{"compound": "baddeleyite-type HfO2", "system": "S replacing O (S_O), on the O site with 3 Hf neighbours at a mean 2.08 Å, net spin 1 μB at charge +5 and 0 μB at charge +4", "method": "HISS", "remark": "it has rearranged away from the named sites; one charge is never the lowest (negative U); the same atoms are lower as another defect; an unsure charge correction; the host also self-traps holes; such barriers missed their lab check, and real ones can be far lower", "classical hole-capture energy barrier from the crossing of the configuration-coordinate curves, initial charge +4 [eV]": 0.12, "ΔEb for h⁺ capture (Marcus), initial charge state +4 [eV]": 0.09}
{"compound": "A-type La2O3", "system": "Mn replacing La (Mn_La), net spin 3 μB at charge +1 and 4 μB at charge 0, in a metastable form at charge +1", "method": "HISS", "remark": "one charge is never the lowest (negative U); may be a broken-symmetry spin state; the host also self-traps holes; from an extrapolated curve; such barriers missed their lab check, and real ones can be far lower", "classical hole-capture energy barrier from the crossing of the configuration-coordinate curves, initial charge 0 [eV]": 0.00}
{"compound": "diamond cubic Si", "space_group": "Fd-3m, no. 227", "system": "substitutional Sc atom (Sc_Si), net spin 1 μB at charge 0 and 0 μB at charge -1", "method": "DD-r²SCAN", "remark": "from an extrapolated curve; such barriers missed their lab check, and real ones can be far lower", "classical hole-capture energy barrier from the crossing of the configuration-coordinate curves, initial charge -1 [eV]": 0.03, "ΔEb for h⁺ capture (Marcus), initial charge state -1 [eV]": 0.02}
{"compound": "m-ZrO2", "system": "interstitial F atom (F_i), net spin 1 μB at charge 0 and 0 μB at charge -1, in a metastable form at charge -1", "method": "HISS", "remark": "such barriers missed their lab check, and real ones can be far lower", "classical e⁻ capture barrier (CCD curve crossing, q_initial = 0) [eV]": 0.45, "ΔEb for e⁻ capture (Marcus), initial charge state 0 [eV]": 0.57}
{"compound": "zinc-blende GaAs", "space_group": "F-43m", "system": "Re on Ga's site, net spin 1 μB at charge +1 and 0 μB at charge 0", "method": "DD-r²SCAN", "remark": "from an extrapolated curve; such barriers missed their lab check, and real ones can be far lower", "classical hole-capture energy barrier from the crossing of the configuration-coordinate curves, initial charge 0 [eV]": 0.22}
{"compound": "4H-SiC", "space_group": "P63mc", "system": "interstitial Ag, net spin 1 μB at charge 0 and 0 μB at charge -1, in a metastable form at charge 0", "method": "r²SCAN", "remark": "one charge is never the lowest (negative U); from an extrapolated curve; such barriers missed their lab check, and real ones can be far lower", "classical hole-capture energy barrier from the crossing of the configuration-coordinate curves, initial charge -1 [eV]": 1.31}
{"compound": "beta-Si3N4", "system": "Se replacing N (Se_N), on the N site with 3 Si neighbours at a mean 1.73 Å, net spin 0 μB at charge +1 and 1 μB at charge 0, in a metastable form at charge +1", "method": "DD-r²SCAN", "remark": "one charge is never the lowest (negative U); one vibration describes it poorly; from an extrapolated curve; such barriers missed their lab check, and real ones can be far lower", "classical e⁻ capture barrier (CCD curve crossing, q_initial = +1) [eV]": 0.02, "ΔEb for e⁻ capture (Marcus), initial charge state +1 [eV]": 0.00, "ΔEb for h⁺ capture (Marcus), initial charge state 0 [eV]": 0.44}
{"compound": "sinoite (Si2N2O)", "system": "Sn replacing Si (Sn_Si), net spin 1 μB at charge -1 and 0 μB at charge -2", "method": "HSE", "remark": "one charge is never the lowest (negative U); one vibration describes it poorly; such barriers missed their lab check, and real ones can be far lower", "classical e⁻ capture barrier (CCD curve crossing, q_initial = -1) [eV]": 0.03, "ΔEb for e⁻ capture (Marcus), initial charge state -1 [eV]": 0.00, "ΔEb for h⁺ capture (Marcus), initial charge state -2 [eV]": 0.72}
{"compound": "alpha-quartz SiO2", "space_group": "P3_221, no. 154", "system": "Os replacing Si (Os_Si), net spin 2 μB at charge 0 and 3 μB at charge -1, in a metastable form at charge 0", "method": "DD-r²SCAN", "remark": "a lower electronic state was found; such barriers missed their lab check, and real ones can be far lower", "classical e⁻ capture barrier (CCD curve crossing, q_initial = 0) [eV]": 1.92, "ΔEb for e⁻ capture (Marcus), initial charge state 0 [eV]": 1.60}
{"compound": "diamond-cubic Ge", "space_group": "Fd-3m, no. 227", "system": "single vacancy (Vac_Ge), net spin 1 μB at charge -3 and 0 μB at charge -4", "method": "HSE", "remark": "such barriers missed their lab check, and real ones can be far lower", "classical e⁻ capture barrier (CCD curve crossing, q_initial = -3) [eV]": 0.00, "ΔEb for e⁻ capture (Marcus), initial charge state -3 [eV]": 0.00, "ΔEb for h⁺ capture (Marcus), initial charge state -4 [eV]": 1.95}
{"compound": "ordered Hf0.5Zr0.5O2", "space_group": "Pc, no. 7", "system": "Zr vacancy defect (Vac_Zr), net spin 1 μB at charge -3 and 0 μB at charge -4, in a metastable form at charge -4", "method": "DD-r²SCAN", "remark": "one charge is never the lowest (negative U); the host also self-traps holes; from an extrapolated curve; such barriers missed their lab check, and real ones can be far lower", "classical hole-capture energy barrier from the crossing of the configuration-coordinate curves, initial charge -4 [eV]": 0.13}
{"compound": "α-Al2O3", "system": "interstitial Ir atom (Ir_i), net spin 1 μB at charge +2 and 0 μB at charge +1", "method": "r²SCAN", "remark": "such barriers missed their lab check, and real ones can be far lower", "classical e⁻ capture barrier (CCD curve crossing, q_initial = +2) [eV]": 0.58, "ΔEb for e⁻ capture (Marcus), initial charge state +2 [eV]": 0.29, "classical hole-capture energy barrier from the crossing of the configuration-coordinate curves, initial charge +1 [eV]": 0.68, "ΔEb for h⁺ capture (Marcus), initial charge state +1 [eV]": 0.47}
{"compound": "beta-Ga2O3", "system": "Ga self-interstitial (Ga_i), net spin 1 μB at charge +2 and 0 μB at charge +1", "method": "HSE", "remark": "one charge is never the lowest (negative U); the host also self-traps holes; such barriers missed their lab check, and real ones can be far lower", "classical hole-capture energy barrier from the crossing of the configuration-coordinate curves, initial charge +1 [eV]": 1.21}
{"compound": "diamond (C)", "system": "Ge-vacancy complex (Ge_C–Vac_C), net spin 1 μB at charge +1 and 2 μB at charge 0", "method": "HISS", "remark": "from an extrapolated curve; such barriers missed their lab check, and real ones can be far lower", "classical hole-capture energy barrier from the crossing of the configuration-coordinate curves, initial charge 0 [eV]": 0.38}
{"compound": "InGaZnO4", "space_group": "P2/m", "system": "Zn on In's site, with its cations ordered, on the In site with 6 O neighbours at a mean 2.19 Å, net spin 2 μB at charge +1 and 1 μB at charge 0", "method": "HISS", "remark": "one vibration describes it poorly; such barriers missed their lab check, and real ones can be far lower", "classical e⁻ capture barrier (CCD curve crossing, q_initial = +1) [eV]": 1.72}
{"compound": "cubic In2O3", "system": "In vacancy defect (Vac_In), on the In site with 6 O neighbours at a mean 2.19 Å, net spin 1 μB at charge 0 and 0 μB at charge -1", "method": "HSE", "remark": "one charge is never the lowest (negative U); a lower electronic state was found; such barriers missed their lab check, and real ones can be far lower", "classical e⁻ capture barrier (CCD curve crossing, q_initial = 0) [eV]": 0.18, "ΔEb for e⁻ capture (Marcus), initial charge state 0 [eV]": 0.16}
{"compound": "wurtzite GaN", "system": "Co replacing Ga (Co_Ga), net spin 4 μB at charge 0 and 3 μB at charge -1", "method": "r²SCAN", "remark": "such barriers missed their lab check, and real ones can be far lower", "classical e⁻ capture barrier (CCD curve crossing, q_initial = 0) [eV]": 0.30, "ΔEb for e⁻ capture (Marcus), initial charge state 0 [eV]": 0.28, "classical hole-capture energy barrier from the crossing of the configuration-coordinate curves, initial charge -1 [eV]": 0.44, "ΔEb for h⁺ capture (Marcus), initial charge state -1 [eV]": 0.42}
{"compound": "wurtzite AlN", "system": "N vacancy defect (Vac_N), net spin 0 μB at charge +3 and 1 μB at charge +2", "method": "DD-r²SCAN", "remark": "such barriers missed their lab check, and real ones can be far lower", "classical hole-capture energy barrier from the crossing of the configuration-coordinate curves, initial charge +2 [eV]": 0.00, "ΔEb for h⁺ capture (Marcus), initial charge state +2 [eV]": 0.00}